{"compound": "the gas-phase reaction GeH2I2 → GeHI2 + H", "method": "a collision-limit estimate on PBE0-D3(BJ)", "remark": "not checked against measurements", "log10 of an upper bound on the high-pressure rate constant in s⁻¹ (200 °C)": -16.4, "log10 of an upper bound on the high-pressure rate constant in s⁻¹ (300 °C)": -10.5, "log10 of an upper bound on the high-pressure rate constant in s⁻¹ (400 °C)": -6.4}
{"compound": "gas-phase reaction Mg(acac)2(OH2) → Mg(acac)2 + H2O", "system": "acac: acetylacetonato", "method": "a collision-limit estimate on PBE0-D3(BJ)", "remark": "not checked against measurements", "log10 of an upper bound on the high-pressure rate constant in s⁻¹ (200 °C)": 12.0, "log10 of an upper bound on the high-pressure rate constant in s⁻¹ (300 °C)": 12.7}
{"compound": "gas-phase reaction [SrCl2]2 → 2 SrCl2", "method": "a collision-limit estimate on CCSD(T)//PBE0-D3(BJ)", "remark": "not checked against measurements", "log10 of an upper bound on the high-pressure rate constant in s⁻¹ (200 °C)": -9.0, "log10 of an upper bound on the high-pressure rate constant in s⁻¹ (300 °C)": -4.2, "log10 of an upper bound on the high-pressure rate constant in s⁻¹ (400 °C)": -0.8}
{"compound": "gas-phase reaction Ga(hfac) → Ga + hfac", "system": "hfac: hexafluoroacetylacetonato", "method": "a collision-limit estimate on PBE0-D3(BJ)", "remark": "not checked against measurements", "log10 of an upper bound on the high-pressure rate constant in s⁻¹ (200 °C)": -31.1, "log10 of an upper bound on the high-pressure rate constant in s⁻¹ (300 °C)": -22.6, "log10 of an upper bound on the high-pressure rate constant in s⁻¹ (400 °C)": -16.6}
{"compound": "gas-phase reaction Zr(OMe)4(PMe3) → Zr(OMe)4 + PMe3", "method": "a collision-limit estimate on ωB97M(2)//PBE0-D3(BJ)", "remark": "not checked against measurements; at the collision or kT/h limit", "log10 of an upper bound on the high-pressure rate constant in s⁻¹ (300 °C)": 13.1}
{"compound": "gas-phase reaction SiH3(dmae) → SiH3 + dmae", "system": "dmae: 2-dimethylaminoethoxo", "method": "a collision-limit estimate on ωB97M-V//PBE0-D3(BJ)", "remark": "not checked against measurements", "log10 of an upper bound on the high-pressure rate constant in s⁻¹ (200 °C)": -31.8, "log10 of an upper bound on the high-pressure rate constant in s⁻¹ (300 °C)": -22.8, "log10 of an upper bound on the high-pressure rate constant in s⁻¹ (400 °C)": -16.5}
{"compound": "gas-phase reaction In(NH2)3 → In(NH2)2 + NH2", "method": "a collision-limit estimate on PBE0-D3(BJ)", "remark": "not checked against measurements", "log10 of an upper bound on the high-pressure rate constant in s⁻¹ (200 °C)": -12.9, "log10 of an upper bound on the high-pressure rate constant in s⁻¹ (300 °C)": -7.5, "log10 of an upper bound on the high-pressure rate constant in s⁻¹ (400 °C)": -3.6}
{"compound": "the gas-phase reaction Ti(C5Me5)I3 → Ti(C5Me5)I2 + I", "method": "a collision-limit estimate on r2SCAN-D4//PBE0-D3(BJ)", "remark": "not checked against measurements; the functionals disagree widely", "log10 of an upper bound on the high-pressure rate constant in s⁻¹ (200 °C)": -8.6, "log10 of an upper bound on the high-pressure rate constant in s⁻¹ (300 °C)": -4.1, "log10 of an upper bound on the high-pressure rate constant in s⁻¹ (400 °C)": -0.9}
{"compound": "gas-phase reaction ReCp(CO)2(py) → ReCp(CO)(py) + CO", "system": "py: pyridine", "method": "a collision-limit estimate on PBE0-D3(BJ)", "remark": "not checked against measurements; a ground state's spin is unsure", "log10 of an upper bound on the high-pressure rate constant in s⁻¹ (200 °C)": -14.1, "log10 of an upper bound on the high-pressure rate constant in s⁻¹ (300 °C)": -8.5, "log10 of an upper bound on the high-pressure rate constant in s⁻¹ (400 °C)": -4.5}
{"compound": "gas-phase reaction LaCl2(SH) → LaCl2 + SH", "method": "a collision-limit estimate on r2SCAN-D4//PBE0-D3(BJ)", "remark": "not checked against measurements", "log10 of an upper bound on the high-pressure rate constant in s⁻¹ (200 °C)": -25.8, "log10 of an upper bound on the high-pressure rate constant in s⁻¹ (300 °C)": -18.4, "log10 of an upper bound on the high-pressure rate constant in s⁻¹ (400 °C)": -13.1}
{"compound": "gas-phase reaction W(SiMe3)Cl5 → WCl5 + SiMe3", "method": "a collision-limit estimate on PBE0-D3(BJ)", "remark": "not checked against measurements; spin-orbit coupling is treated only roughly", "log10 of an upper bound on the high-pressure rate constant in s⁻¹ (200 °C)": 4.2, "log10 of an upper bound on the high-pressure rate constant in s⁻¹ (300 °C)": 6.8, "log10 of an upper bound on the high-pressure rate constant in s⁻¹ (400 °C)": 8.5}
{"compound": "the gas-phase reaction ZrCl4(OMe2) → ZrCl4 + Me2O", "method": "a collision-limit estimate on CCSD(T)//PBE0-D3(BJ)", "remark": "not checked against measurements", "log10 of an upper bound on the high-pressure rate constant in s⁻¹ (200 °C)": 9.3, "log10 of an upper bound on the high-pressure rate constant in s⁻¹ (300 °C)": 10.7, "log10 of an upper bound on the high-pressure rate constant in s⁻¹ (400 °C)": 11.7}
{"compound": "gas-phase reaction Rh(allyl)(CO)3 → Rh(allyl)(CO)2 + CO", "method": "a collision-limit estimate on ωB97M(2)//PBE0-D3(BJ)", "remark": "not checked against measurements; at the collision or kT/h limit", "log10 of an upper bound on the high-pressure rate constant in s⁻¹ (400 °C)": 13.1}
{"compound": "gas-phase reaction Sc(tBu)3 → Sc(tBu)2 + tBu", "method": "a collision-limit estimate on ωB97M(2)//PBE0-D3(BJ)", "remark": "not checked against measurements", "log10 of an upper bound on the high-pressure rate constant in s⁻¹ (200 °C)": -7.7, "log10 of an upper bound on the high-pressure rate constant in s⁻¹ (300 °C)": -2.8, "log10 of an upper bound on the high-pressure rate constant in s⁻¹ (400 °C)": 0.7}
{"compound": "gas-phase reaction Te(OH) → Te + OH", "method": "a collision-limit estimate on CCSD(T)//PBE0-D3(BJ)", "remark": "not checked against measurements; spin-orbit coupling is treated only roughly", "log10 of an upper bound on the high-pressure rate constant in s⁻¹ (200 °C)": -11.4, "log10 of an upper bound on the high-pressure rate constant in s⁻¹ (300 °C)": -6.7, "log10 of an upper bound on the high-pressure rate constant in s⁻¹ (400 °C)": -3.4}
{"compound": "gas-phase reaction MoCl5(NiPr2) → MoCl5 + NiPr2", "method": "a collision-limit estimate on ωB97M(2)//PBE0-D3(BJ)", "remark": "not checked against measurements", "log10 of an upper bound on the high-pressure rate constant in s⁻¹ (200 °C)": 5.9, "log10 of an upper bound on the high-pressure rate constant in s⁻¹ (300 °C)": 8.4, "log10 of an upper bound on the high-pressure rate constant in s⁻¹ (400 °C)": 10.2}
{"compound": "gas-phase reaction Si(SiH3)(NMe2)3 → Si(NMe2)3 + SiH3", "method": "a collision-limit estimate on r2SCAN-D4//PBE0-D3(BJ)", "remark": "not checked against measurements", "log10 of an upper bound on the high-pressure rate constant in s⁻¹ (200 °C)": -13.8, "log10 of an upper bound on the high-pressure rate constant in s⁻¹ (300 °C)": -8.2, "log10 of an upper bound on the high-pressure rate constant in s⁻¹ (400 °C)": -4.2}
{"compound": "gas-phase reaction [Y(NH2)3]2 → 2 Y(NH2)3", "method": "a collision-limit estimate on ωB97M-V//PBE0-D3(BJ)", "remark": "not checked against measurements", "log10 of an upper bound on the high-pressure rate constant in s⁻¹ (200 °C)": -9.9, "log10 of an upper bound on the high-pressure rate constant in s⁻¹ (300 °C)": -4.7, "log10 of an upper bound on the high-pressure rate constant in s⁻¹ (400 °C)": -1.0}
{"compound": "gas-phase reaction GeCl3 → GeCl2 + Cl", "method": "a collision-limit estimate on ωB97M(2)//PBE0-D3(BJ)", "remark": "not checked against measurements", "log10 of an upper bound on the high-pressure rate constant in s⁻¹ (200 °C)": -4.0, "log10 of an upper bound on the high-pressure rate constant in s⁻¹ (300 °C)": -0.4, "log10 of an upper bound on the high-pressure rate constant in s⁻¹ (400 °C)": 2.0}
{"compound": "gas-phase reaction Mg(NiPr2)2 → Mg(NiPr2) + NiPr2", "method": "a collision-limit estimate on CCSD(T)//PBE0-D3(BJ)", "remark": "not checked against measurements", "log10 of an upper bound on the high-pressure rate constant in s⁻¹ (200 °C)": -14.2, "log10 of an upper bound on the high-pressure rate constant in s⁻¹ (300 °C)": -8.2, "log10 of an upper bound on the high-pressure rate constant in s⁻¹ (400 °C)": -3.9}
{"compound": "gas-phase reaction BiMe2(NHtBu) → BiMe2 + NHtBu", "method": "a collision-limit estimate on ωB97M-V//PBE0-D3(BJ)", "remark": "not checked against measurements", "log10 of an upper bound on the high-pressure rate constant in s⁻¹ (200 °C)": -3.5, "log10 of an upper bound on the high-pressure rate constant in s⁻¹ (300 °C)": 0.6, "log10 of an upper bound on the high-pressure rate constant in s⁻¹ (400 °C)": 3.4}
{"compound": "gas-phase reaction Ni(vtms)(CO)3 → Ni(CO)3 + SiMe3(vinyl)", "system": "vtms: vinyltrimethylsilane", "method": "a collision-limit estimate on PBE0-D3(BJ)", "remark": "not checked against measurements; at the collision or kT/h limit", "log10 of an upper bound on the high-pressure rate constant in s⁻¹ (400 °C)": 13.1}
{"compound": "gas-phase reaction LaCl2I → LaCl2 + I", "method": "a collision-limit estimate on ωB97M(2)//PBE0-D3(BJ)", "remark": "not checked against measurements", "log10 of an upper bound on the high-pressure rate constant in s⁻¹ (200 °C)": -25.6, "log10 of an upper bound on the high-pressure rate constant in s⁻¹ (300 °C)": -18.3, "log10 of an upper bound on the high-pressure rate constant in s⁻¹ (400 °C)": -13.2}
{"compound": "gas-phase reaction ReO3H → ReO3 + H", "method": "a collision-limit estimate on PBE0-D3(BJ)", "remark": "not checked against measurements", "log10 of an upper bound on the high-pressure rate constant in s⁻¹ (200 °C)": -19.6, "log10 of an upper bound on the high-pressure rate constant in s⁻¹ (300 °C)": -13.2, "log10 of an upper bound on the high-pressure rate constant in s⁻¹ (400 °C)": -8.7}
{"compound": "gas-phase reaction In(NMe2)(OH)2 → In(NMe2)(OH) + OH", "method": "a collision-limit estimate on r2SCAN-D4//PBE0-D3(BJ)", "remark": "not checked against measurements", "log10 of an upper bound on the high-pressure rate constant in s⁻¹ (200 °C)": -17.1, "log10 of an upper bound on the high-pressure rate constant in s⁻¹ (300 °C)": -10.9, "log10 of an upper bound on the high-pressure rate constant in s⁻¹ (400 °C)": -6.6}
{"compound": "gas-phase reaction [TiF4]2 → 2 TiF4", "method": "a collision-limit estimate on ωB97M(2)//PBE0-D3(BJ)", "remark": "not checked against measurements; at the collision or kT/h limit", "log10 of an upper bound on the high-pressure rate constant in s⁻¹ (200 °C)": 13.0, "log10 of an upper bound on the high-pressure rate constant in s⁻¹ (300 °C)": 13.1}
{"compound": "gas-phase reaction AsH2(SiH3) → AsH2 + SiH3", "method": "a collision-limit estimate on r2SCAN-D4//PBE0-D3(BJ)", "remark": "not checked against measurements", "log10 of an upper bound on the high-pressure rate constant in s⁻¹ (200 °C)": -10.8, "log10 of an upper bound on the high-pressure rate constant in s⁻¹ (300 °C)": -5.9, "log10 of an upper bound on the high-pressure rate constant in s⁻¹ (400 °C)": -2.5}
{"compound": "the gas-phase reaction Ta(iBu)F4 → TaF4 + iBu", "method": "a collision-limit estimate on CCSD(T)//PBE0-D3(BJ)", "remark": "not checked against measurements", "log10 of an upper bound on the high-pressure rate constant in s⁻¹ (200 °C)": -11.7, "log10 of an upper bound on the high-pressure rate constant in s⁻¹ (300 °C)": -6.1, "log10 of an upper bound on the high-pressure rate constant in s⁻¹ (400 °C)": -2.3}
{"compound": "gas-phase reaction TeH(hmds) → TeH + hmds", "system": "hmds: bis(trimethylsilyl)amido", "method": "a collision-limit estimate on CCSD(T)//PBE0-D3(BJ)", "remark": "not checked against measurements; spin-orbit coupling is treated only roughly", "log10 of an upper bound on the high-pressure rate constant in s⁻¹ (200 °C)": -7.2, "log10 of an upper bound on the high-pressure rate constant in s⁻¹ (300 °C)": -2.8, "log10 of an upper bound on the high-pressure rate constant in s⁻¹ (400 °C)": 0.4}
{"compound": "gas-phase reaction IrCp(CO)(PH3) → IrCp(PH3) + CO", "method": "a collision-limit estimate on CCSD(T)//PBE0-D3(BJ)", "remark": "not checked against measurements; a species has a lower, rearranged form", "log10 of an upper bound on the high-pressure rate constant in s⁻¹ (200 °C)": -13.6, "log10 of an upper bound on the high-pressure rate constant in s⁻¹ (300 °C)": -8.0, "log10 of an upper bound on the high-pressure rate constant in s⁻¹ (400 °C)": -4.1}